DFT results

Compound, System, Functional, Remark, Result
H-terminated Si(001)-(2×1) slab with both in-plane lattice constants changed by −1.5%, "neutral Sb atom on Si's site, slab area 2.29 nm² per cell", RPBE//r2SCAN+rVV10, "r2SCAN+rVV10 missed its lab check; a state is metallic, and so sensitive to the k-mesh", segregation energy from the ninth atomic layer to the top atomic layer (negative if favourable) 0.30 eV; segregation energy from the ninth atomic layer to the second atomic layer (negative if favourable) -0.01 eV; segregation energy from the ninth atomic layer to the third atomic layer (between the dimer rows) (negative if favourable) -0.03 eV; segregation energy from the ninth atomic layer to the third atomic layer (under a dimer row) (negative if favourable) 0.08 eV; segregation energy from the ninth atomic layer to the fourth atomic layer (between the dimer rows) (negative if favourable) -0.08 eV; segregation energy from the ninth atomic layer to the fourth atomic layer (under a dimer row) (negative if favourable) 0.12 eV
Si(001) surface with a 2×1 surface unit cell and H termination, "neutral C atom on Si's site, periodic surface cell, 2.36 nm²", RPBE//r2SCAN+rVV10, r2SCAN+rVV10 missed its lab check, "energy of the atom in the outermost layer relative to the ninth layer -0.96 eV; ΔE(9→2), negative when favorable -0.49 eV; segregation energy from layer 9 to layer 3 (between dimer rows), negative if favorable 0.38 eV; energy of the atom in the third layer under a dimer row relative to the ninth layer -0.58 eV; E(layer 4, between dimer rows) − E(layer 9) 0.26 eV; segregation energy from the ninth to the fourth atomic layer (under a dimer row), negative if favourable -0.42 eV"
Si(001) surface with a 2×1 surface unit cell and Br termination, "neutral Ge atom on Si's site, periodic surface cell, 2.36 nm²", rev-vdW-DF2//r2SCAN+rVV10, r2SCAN+rVV10 missed its lab check, "energy of the atom in the outermost layer relative to the ninth layer 0.16 eV; ΔE(9→2), negative when favorable -0.03 eV; segregation energy from layer 9 to layer 3 (between dimer rows), negative if favorable -0.03 eV; energy of the atom in the third layer under a dimer row relative to the ninth layer 0.01 eV; E(layer 4, between dimer rows) − E(layer 9) -0.04 eV; segregation energy from the ninth to the fourth atomic layer (under a dimer row), negative if favourable 0.03 eV"
Cl-covered Ge(001)-2×1, "neutral Sb atom on Ge's site, 1.28 nm² cell", RPBE//r2SCAN+rVV10, r2SCAN+rVV10 missed its lab check, "energy of the atom in the outermost layer relative to the ninth layer 0.16 eV; ΔE(9→2), negative when favorable -0.19 eV; segregation energy from layer 9 to layer 3 (between dimer rows), negative if favorable -0.05 eV; energy of the atom in the third layer under a dimer row relative to the ninth layer -0.21 eV; E(layer 4, between dimer rows) − E(layer 9) -0.13 eV; segregation energy from the ninth to the fourth atomic layer (under a dimer row), negative if favourable -0.11 eV"
H-terminated Si(001)-(2×1) slab with both in-plane lattice constants changed by +1.5%, "neutral Sn atom on Si's site, slab area 2.44 nm² per cell", RPBE//r2SCAN+rVV10, r2SCAN+rVV10 missed its lab check, segregation energy from the ninth atomic layer to the top atomic layer (negative if favourable) -0.09 eV; segregation energy from the ninth atomic layer to the second atomic layer (negative if favourable) -0.17 eV; segregation energy from the ninth atomic layer to the third atomic layer (between the dimer rows) (negative if favourable) -0.28 eV; segregation energy from the ninth atomic layer to the third atomic layer (under a dimer row) (negative if favourable) 0.11 eV; segregation energy from the ninth atomic layer to the fourth atomic layer (between the dimer rows) (negative if favourable) -0.20 eV; segregation energy from the ninth atomic layer to the fourth atomic layer (under a dimer row) (negative if favourable) 0.17 eV
clean GaAs(001)-c(4×4)α, "neutral In atom on Ga's site, 1.28 nm² cell", HSE06-D3(BJ)//r2SCAN+rVV10, r2SCAN+rVV10 missed its lab check, energy of the atom in the outermost layer relative to the ninth layer -0.17 eV; segregation energy from the ninth atomic layer to the third atomic layer (negative if favourable) -0.17 eV; segregation energy from the ninth atomic layer to the fifth atomic layer (negative if favourable) -0.01 eV; segregation energy from the ninth atomic layer to the seventh atomic layer (negative if favourable) -0.03 eV